Computed values

According to DFT-PBE, monoclinic Na3(OH)2Br (P21/m) has a calculated least direct gap of 3.17 eV.